| Compound | Symmetry | Case | Method | Remark | Result |
|---|---|---|---|---|---|
| otherwise clean pseudomorphic Ge0.875Sn0.125(001)-2×1 on Ge (−1.9% in-plane strain) | - | reaction H* + H* → H2(g) (recombinative desorption) at the two atoms of one dimer (Ge-H and Ge-H), in-plane supercell area 2.56 nm² | rev-vdW-DF2//r²SCAN+rVV10 | r2SCAN+rVV10 missed its lab check on barriers; a higher saddle may lie on the way; one random arrangement of the alloy; other bonds change too; the surface rearranged as it relaxed | activation energy 1.67 eV; ΔE‡_rev (adsorbed products) 0.95 eV |
| HfI4 on mono-Cl-terminated Si(100)-(2×1), both dimer atoms carrying one Cl each | - | non-dissociative adsorption, θ = 0.85 nm⁻² | r²SCAN+rVV10 | at best metastable, as a reacted form is lower in r2SCAN+rVV10 | net atoms-in-molecules (Bader) charge on the adsorbate 0.04 e; shift in the local vacuum level above the surface upon adsorption 0.05 eV |
| amorphous SiO2 film surface with an areal OH density of 4.1/nm² | - | reaction [C4H9O3P]H* + Hf(OtBu)4 → [C4H9O3P]Hf(OtBu)3* + tBuOH (Hf(OtBu)4 = tetrakis(tert-butoxo)hafnium) at a full inhibitor layer of butylphosphonic acid (bound by BuPO3H2 + OH* → PC4H10O3* + H2O; 3.4 per nm²), 1.45 nm² surface unit cell, gas-phase pressure of 10 Pa | transition-state theory on ωB97M-V//r²SCAN+rVV10 | not checked against measurements; a chelated product may be lower; from a constrained structure, not a true saddle; one patch of a glass that a learned potential made; the slab has a lower form; the top may be a constrained point on the way into the layer; with estimated vibrations | log10 of the backward rate constant (s⁻¹) at 250 °C 10.0 |
| oxygen vacancy in Pt(111)/a-ZrO2/Pt(111) stack | - | at interface 1, 2.1 Å away from the last atomic plane of the electrode, bonded to 1×Pt and 3×Zr, 9.9×10¹³ cm⁻² | HSE06 | one site in one model; run without spin | Bader electron transfer from the defect to the electrode 0.91 |
| the reaction MoF6(g) + SiH2I2(g) → Mo(s) + SiF4(g) + 2 HF(g) + 2 I(g) | - | - | ωB97M(2) with measured sublimation enthalpies | the same calculation in ωB97M-V missed its lab check | ΔrH(298 K) -2.00 eV |
| *TiNI3 + *H → *TiNI2 + *HI on the mixed N/Ti-terminated TiN(100) surface | - | - | RPBE//rev-vdW-DF2 | - | barrier height from the separately adsorbed reactants 1.52 eV |
| unsupported (-101) nanosheet comprising 8 cationic layers of m-Hf0.5Zr0.5O2 (P21/c) | - | Hf/Zr alternating plane by plane, after adsorption of 3 NH3 per side per 35 Å² cell | r²SCAN+rVV10 | not checked against measurements | vertical distance from cation layer 1 to cation layer 2, counted from the surface and averaged over the upper and lower faces 1.893 Å; vertical distance from cation layer 2 to cation layer 3, counted from the surface and averaged over the upper and lower faces 2.026 Å; vertical distance from cation layer 3 to cation layer 4, counted from the surface and averaged over the upper and lower faces 1.992 Å; vertical distance from cation layer 4 to cation layer 5, counted from the surface and averaged over the upper and lower faces 1.978 Å |
| amorphous TiO2 with 4.1 OH per nm² | - | MoO2Cl2 adsorbed on a full inhibitor layer of trimethoxy(propyl)silane (bound by Si(nPr)(OMe)3 + H* → SiC5H13O2* + CH4O; 2.0 per nm²), 1.46 nm² cell | r²SCAN+rVV10 | not checked against measurements; one patch of a glass that a learned potential made | non-dissociative adsorption energy (negative if bound) -1.34 eV |
| gaseous V(SiMe3)4 | - | - | ωB97M-V//PBE0-D3(BJ) | - | multiplicity of the most stable spin state 2 |
| SrTiO3 (perovskite, 8 f.u. cell, 4 Ca in place of Sr) | - | one quasi-random cell, (001) film clamped to the lattice of SrMoO3, space group Pm, pseudocubic axes a ≤ b, single domain at 0 K and fixed strain | LDA | the same calculation in r2SCAN+rVV10 missed its lab check; the perovskite cell's tilts and polarity may come from its cation order; for one orientation of the dopants; the cell is polar, so this may be a frozen ferroelectric's response; omits the quantum motion that keeps real SrTiO3 non-polar | average static dielectric constant 52.5; out-of-plane static κ 52.1; static dielectric constant along a 32.0; static dielectric tensor component εbb 73.4; static dielectric tensor component εcc 52.1 |
| isolated neutral K–K atom pair | - | zero of energy at infinitely separated atoms, lowest electronic state obtained | scalar-relativistic ωB97M-V | not checked against measurements | pair potential V(r) at r = 3 Å -0.205 eV; pair potential V(r) at r = 3.25 Å -0.429 eV |
| bixbyite In2O3 | Ia-3 | C(O)-Ge(In), charge +3, on the In site with 6 O at 2.13 to 2.23 Å, atom: C with 2 O at 1.29 to 1.30 Å and 1 Ge at 1.96 Å, part of the defect | r2SCAN | - | ground-state partial charge on carbon from Bader analysis 1.27 e |
| O at the asymmetric 52.2° grain boundary (3 -4 0)/(2 -11 10) (Σ75) in fcc Cu | - | lowest arrangement found, 4.17 solute atoms per nm² | LAK + Landauer transport | the same calculation in r2SCAN missed its lab check on pure metals' clean boundaries; the solute changed the boundary's structure | solute contribution to the specific grain boundary resistance 0.496 fΩ m²; ASR (area-specific resistance) 0.698 fΩ m²; mean electron reflection probability 44.9 %; Landauer conductance divided by cross-sectional area 0.6430 ×10¹⁵ S/m² |
| gaseous AlH3(NEtMe2) | - | - | PBE0-D3(BJ) | - | coordination bond length Al-H, central atom to ligand 1.605 Å; coordination bond length Al-N, central atom to ligand 2.060 Å; q_IAO of the central Al 0.50 e; Q_Bader of the central Al 2.27 e |
| O2 interstitial in amorphous In-Zn oxide with a cation ratio of In:Zn = 1:2 | - | at a site beside a void where it rests at charge 0 as a triplet O2 molecule, with O bonded to no metal, and O bonded to Zn at 2.34 Å, Zn at 2.44 Å, Fermi level at the conduction band minimum, against O2 gas | r2SCAN | a learned potential made the glass; not checked against measurements, and a related check on crystals missed; without dispersion; one site in one model | formation energy at charge -1 0.63 eV |
| gas-phase dissociative electron attachment e⁻ + Sc(vinyl)Cl2 → ScCl2⁻ + C2H3 | - | - | B2GP-PLYP-D3(BJ)//ωB97X-D3(BJ) | not checked against measurements | thermodynamic energy threshold E_thr at 0 K 2.07 eV |
| cyclo[CH2CH2CH2CH2CH] on the Si termination of tetragonal MoSi2(112) | - | - | rev-vdW-DF2 | - | net QTAIM charge on the adsorbate -0.62 e; work-function difference between the surface with and without the adsorbate, one adsorbate per 1.24 nm² -0.25 eV; top harmonic vibrational frequency of the adsorbed species 2993 cm⁻¹ |
| non-crystalline InGaZnO4 | - | O atom (bonded to 1 In, 1 Ga and 1 Zn at 1.83 to 2.06 Å), defect-free quenched configuration #5 | r²SCAN with semicore states | such values missed their lab check; a learned potential made the glass; the sign means little, as η is near 1 | nuclear quadrupole coupling constant C_Q of ¹⁷O -4.54 MHz |
| bare Au(111) surface | - | reaction MoCl5 → MoCl4* + Cl* (dissociative adsorption), in-plane supercell area 1.16 nm² | RPBE//r²SCAN+rVV10 | r2SCAN+rVV10 missed its lab check on barriers | activation barrier relative to the adsorbed state 0.37 eV; ΔE‡ measured from the infinitely separated reactants 1.12 eV; reverse barrier 0.05 eV; overall activation energy, largest rise from any state to a later one 1.12 eV |
| isolated neutral Ge–Au diatomic system | - | zero of energy at infinitely separated atoms, lowest electronic state obtained | scalar-relativistic ωB97M-V | not checked against measurements | pair potential V(r) at r = 1.4 Å 30.21 eV; pair potential V(r) at r = 1.5 Å 17.93 eV; pair potential V(r) at r = 1.6 Å 10.07 eV; pair potential V(r) at r = 1.8 Å 1.858 eV; pair potential V(r) at r = 2 Å -1.337 eV; pair potential V(r) at r = 2.2 Å -2.389 eV |
| wurtzite GaN | - | Sc(Ga)-V(N), net spin moment: 0 μB for charge +1, 1 μB for charge 0 | r²SCAN + one-dimensional multiphonon theory with HSE06 coupling | the carrier changes its orbital on the way; other routes probably dominate; such values missed their lab check badly, and real capture can be far faster | electron capture cross section by direct multiphonon emission at 300 K for the defect in charge state +1 5.8e-17 cm²; hole capture cross-section σp at 300 K via direct multiphonon emission, defect charge q = 0 before capture 2.3e-23 cm² |
| Ir | Fm-3m | hydrostatic tensile loading | r2SCAN | - | stiffness of the softest long-wavelength acoustic mode at 6% mean linear strain 115.8 GPa |
| Sb_Ga in free-standing monolayer GaSe | - | - | rev-vdW-DF2 | not checked against measurements | E_f^0 referenced to solid antimony and solid gallium 2.21 eV |
| Ti5Si3 | P6_3/mcm | Zn diffusing by the vacancy mechanism, substitutional on the Ti site, paired with a Ti vacancy, chemical potentials limited by the elemental phases or spontaneous vacancy formation, competing compounds neglected | PBEsol on r²SCAN geometries | the same calculation in r2SCAN missed its lab check; diffusion in real samples may be far faster | activation energy of diffusion with equilibrium vacancies, Ti-rich 5.31 eV; activation energy of diffusion with equilibrium vacancies, Si-rich 3.97 eV |